| formula | space group | theory | result |
|---|---|---|---|
| ZrMoN2 | No. 123 | DFT (r2SCAN) | lowest zone-centre optic mode frequency (negative when imaginary) -135.9 1/cm |
| Rb2PtC2 | No. 164 | HSE06@PBE | calculated energy gap 1.9 eV |